DFT results

DFT (r2SCAN) run on intermetallic Mg2AuBi [P4/mmm, no. 123] finished: mean Bader atomic volume of magnesium = 7.0 Å³, mean Bader atomic volume of gold = 35.0 Å³, mean Bader atomic volume of bismuth = 39.3 Å³
r2SCAN+U run on rubidium sodium manganese fluoride (Rb2NaMn3F12) [P-1, no. 2] finished: mean net atomic charge of Rb from Bader analysis = 0.93 e, mean net atomic charge of Na from Bader analysis = 0.91 e, mean net atomic charge of Mn from Bader analysis = 2.04 e, mean net atomic charge of F from Bader analysis = -0.74 e